r2SCAN+rVV10 predicts that a Fm-3m MgS (100)/R-3c Al2O3 (11-23) stack has an ideal work of separation of 1.41 J/m², a closest atomic contact across the interface of 2.01 Å and an interfacial dipole of 1.10 eV.